DFT results

orthorhombic Ba₂Ta₂O₇ (space group Cmcm, #63) | Boltzmann equation in r²SCAN | share of the lattice thermal conductivity that is tunnelling between modes at 300 K by the Boltzmann equation in r2SCAN: 14.36 % | mean width of the phonons, as a share of their frequency, at 300 K by the Boltzmann equation in r2SCAN: 2.87 % | mean lattice thermal conductivity in r2SCAN at 300 K: 3.47 W/(m K)